First-principles data

[r2SCAN] monoclinic Ca6Sc2N2BiSb3 (space group C2): mixing enthalpy with respect to Immm Ca3ScNSb2 and Immm Ca3ScNBi2 = 0.711 meV/atom